Crystal, Space group, Theory, Remark, Result
indium niobium oxide InNbO4, C2/m, r2SCAN, -, elastic stiffness constant C46 2.5 GPa
C20H8CoN6S8, P-1, r2SCAN+rVV10, -, saturation magnetisation μ_0M_s 0.020 T
Sc2Fe, P-1, r2SCAN, -, volume per atom 19.8 Å³ per atom
MgHf(SO4)3, R3c, r2SCAN, -, density 3.31 g/cm³
sodium rhodium selenide NaRhSe2, P-3m1, r2SCAN, -, E_above_hull 0.0 meV per atom; atomisation energy per atom 3.75 eV/atom; density 5.77 g/cm³
intermetallic Cs2CaEuBi2, P-4m2, r2SCAN+rVV10, -, DOS effective mass m_d* of the conduction band 0.26 m_e; electron effective density of states (Nc) at 300 K 3.3e+18 per cm³; energy of the next same-spin conduction band above the lowest conduction band 0.30 eV; energy separation to the next valence band of the same spin 0.00 eV
rubidium gadolinium thulium oxide Rb2GdTmO4, P-3m1, r2SCAN shifted to the HSE06 gap, 4f levels left out, direct absorption onset at α = 1 μm⁻¹ 5.38 eV; calculated onset energy in excess of the band gap E_g 0.18 eV; direct absorption onset at α = 10 μm⁻¹ 5.67 eV; α_dir(589 nm) 0.00 per μm; ideal solar conversion efficiency of a 0.5 micron thick PV cell without phonon-assisted absorption 0.0 %
lanthanum yttrium sulfide La2Y3S4, C2/m, r2SCAN, -, elastic stiffness constant C44 36.8 GPa; elastic stiffness constant C55 44.3 GPa; elastic stiffness constant C66 59.1 GPa; elastic stiffness constant C15 -3.3 GPa; elastic stiffness constant C25 -10.4 GPa; elastic stiffness constant C35 20.5 GPa
intermetallic NiRh3Ga, Cmcm, HSE06, -, calculated band gap 0.00 eV
C8H8N6NiS2, P21/c, r2SCAN+rVV10, -, formation energy -0.04 eV/atom
silver chromium sulfide Ag3CrS4, Pmn21, r2SCAN, -, saturation magnetisation μ_0M_s 0.067 T; spin polarization at the Fermi level 100 %
cesium copper vanadium bromide CsCu2VBr8, C2/m, r2SCAN+rVV10, -, volume per atom 29.6 Å³ per atom